DFT results

r²SCAN run on MgTaRu2 (Fm-3m, no. 225) finished: incompressibility = 213 GPa
r²SCAN run on TlNbO4 (C2/c, no. 15) finished: incompressibility = 123 GPa
r²SCAN run on MgB2O4 (C2/c, no. 15) finished: incompressibility = 166 GPa
r²SCAN run on HfAl2 (Fd-3m) finished: incompressibility = 128 GPa
r²SCAN run on orthorhombic La2CoO4 finished: incompressibility = 137 GPa
r2SCAN+rVV10 run on naumannite (Ag2Se) finished: incompressibility = 73 GPa
r2SCAN+U run on Fe10O11 (P-1, no. 2) finished: incompressibility = 164 GPa
r²SCAN run on Ca3Ru2O9 (P-1, no. 2) finished: incompressibility = 64 GPa
r²SCAN run on ScHf6N8 (Fm-3m, no. 225) finished: incompressibility = 254 GPa
r2SCAN+U run on Cs2NiO2 (I4/mmm, no. 139) finished: incompressibility = 26 GPa
r²SCAN run on ThSc2Mg (P4/mmm) finished: incompressibility = 50 GPa
r2SCAN+rVV10 run on SrCuSbOSe2 (P21/m, no. 11) finished: incompressibility = 56 GPa